Simulation summary

Compound, Space group, System, Theory, Remark, Surface energy γ [J/m²]
(001)-oriented CsNaSr6Nb16O32 surface, "Pm, No. 6", -, r²SCAN, -, 0.29
Hg4TeS3, Pmn21, (120) surface, r²SCAN+rVV10, perhaps lowered by a distortion, 0.27
(110)-oriented Re3TcGa2Al2Si4 surface, "P4mm, No. 99", -, r²SCAN, -, 2.82
(312)-oriented Sc2Hf2ZrSi3 surface, "Cmcm, No. 63", -, r²SCAN, -, 1.78
(100)-oriented LaAuI2 surface, "C2/m, No. 12", -, r²SCAN+rVV10, -, 0.19
(13-1)-oriented LiZn3InS5 surface, "P1, No. 1", -, r²SCAN+rVV10, -, 0.70
(321)-oriented Co4GaAl3 surface, "Im-3m, No. 229", -, r²SCAN, -, 2.45
SrCo2F6, P-31m, (11-20) surface, r²SCAN, -, 0.63
NdTaO4, P21/c, (100) surface, r²SCAN, -, 1.01
Mg4Zn2As2Te3, I-4m2, (100) surface, r²SCAN+rVV10, -, 0.56
(10-10)-oriented wadeite-type Rb2SnSi3O9 surface, -, alt. termination, r²SCAN, may be polar, 1.89
Mg2Ni3Pt, R-3m, (01-15) surface, r²SCAN, -, 1.70